optB88-vdW predicts that a (010)-oriented P$_2$Zr surface in Pnma (3.5-Å-thick slab) has a work function of 4.42 eV. DFT (PBE) gives a (100)-oriented rutile-type IrO$_2$ surface (4.5-Å-thick slab) a work function of 6.00 eV. DFT-LDA predicts that a (001) film of MnP (slab thickness of about 9 Å) (remark: doubtful: a missing or small moment may come from starting with too little spin, or none) has a work function of 5.24 eV. rev-vdW-DF2 predicts that a sheet of 1T-Cl$_2$Fe in P$\bar{3}$m1 (1 layer thick) has a work function of 5.69 eV. vdW-DF gives a sheet of BrY in P$\bar{3}$m1 (1 layer thick) a work function of 4.45 eV. DFT (PBE) gives a (010)-oriented FeSb$_2$ surface in Pnnm (6.5-Å-thick slab) a work function of 4.61 eV. DFT (PBE) gives the (001) surface of Au3Ag2 in Immm (7.2 Å film) a work function of 4.10 eV. DFT (PBEsol) predicts that a (100)-oriented GeSiTi$_2$ surface in Pmn2$_1$ (3.7-Å-thick slab) has a work function of 4.34 eV. r2SCAN+rVV10 predicts that a (001)-oriented MoSi$_6$W$_2$ surface in C222 (13.2-Å-thick slab) has a work function of 4.27 eV. DFT (PBE) gives a (10$\bar{1}$0)-oriented CoNi$_2$Si$_6$ surface in P$\bar{3}$m1 (9.8-Å-thick slab) a work function of 4.76 eV. DFT (PBEsol) predicts that a (001)-oriented eta-AuSn$_4$ surface in Ccce (13.3-Å-thick slab) has a work function of 4.21 eV. MS2 predicts that a (10$\bar{1}$0)-oriented hcp Al surface in P6$_3$/mmc (14.8-Å-thick slab) has a work function of 4.22 eV. In experiments on Al (Fm-3m), the work function is 4.3 eV (approximate). DFT (PBE) predicts that a (010)-oriented C$_2$HfZr surface in Pmmn (7.0-Å-thick slab) has a work function of 3.89 eV. WC gives a (110)-oriented CsCl-type CoGa surface (12.2-Å-thick slab) a work function of 4.94 eV. optB88-vdW gives a (11$\bar{2}$0)-oriented GaIr$_2$Pb surface in P$\bar{6}$m2 (3.9-Å-thick slab) a work function of 4.50 eV. DFT (PBE) gives the (100) surface of PtNiSi2 in Pmn21 (7.0 Å film) a work function of 4.82 eV.